We ran DFT-PBE on Ni4Pr3Ge4 (Immm, orthorhombic) and found that its theoretical density is 7.48 g/cm³, its signed distance to the hull of all other phases (positive above) is -1 meV/atom and its electronic DOS g(E_F) is 0.78 per eV per atom. When Mn4Cu5O8 (C2/m, monoclinic) is calculated with DFT-r2SCAN, the theoretical density is 5.07 g/cm³, the cohesive energy per atom is 4.58 eV per atom and the electronic DOS g(E_F) is 0.277 per eV per atom. When CoBa2O3 (Cmcm, orthorhombic) is calculated with r²SCAN+U, the theoretical density is 5.61 g/cm³. We ran r²SCAN+U on ZnFeO3 (R3) and found that its theoretical density is 5.71 g/cm³ and its signed distance to the hull of all other phases (positive above) is 129 meV/atom. When Be5B2C2 (P3m1, trigonal) is calculated with r²SCAN+rVV10, the theoretical density is 2.49 g/cm³ and the cohesive energy per atom is 5.42 eV per atom. When Sc2Be2C2S (R-3m) is calculated with DFT-r2SCAN, the theoretical density is 3.37 g/cm³ and the cohesive energy per atom is 5.81 eV per atom. When LaSbTe (Pnma, orthorhombic) is calculated with r²SCAN+rVV10, the theoretical density is 6.84 g/cm³, the signed distance to the hull of all other phases (positive above) is 30 meV/atom and the cohesive energy per atom is 4.65 eV per atom. When BeBS2 (I-42m, tetragonal) is calculated with r²SCAN+rVV10, the theoretical density is 2.08 g/cm³ and the cohesive energy per atom is 4.70 eV per atom. When InO3H3 (Cc, monoclinic) is calculated with r²SCAN+rVV10, the theoretical density is 4.60 g/cm³, the signed distance to the hull of all other phases (positive above) is 20 meV/atom and the cohesive energy per atom is 3.99 eV per atom. In experiments on InO3H3 (cubic, Im-3), the density is 4.4 g/cm³ (298 K). We ran r²SCAN+rVV10 on TcTa3 (Fm-3m, cubic) and found that its theoretical density is 15.94 g/cm³, its cohesive energy per atom is 8.15 eV per atom and its electronic DOS g(E_F) is 0.766 per eV per atom. We ran DFT-r2SCAN on Bi2Pm4O9 (Cm, monoclinic) and found that its theoretical density is 7.38 g/cm³ and its signed distance to the hull of all other phases (positive above) is 24 meV/atom. When perovskite TiYO3 (Pnma, orthorhombic) is calculated with r²SCAN+U, the theoretical density is 5.28 g/cm³ and the signed distance to the hull of all other phases (positive above) is -42 meV/atom.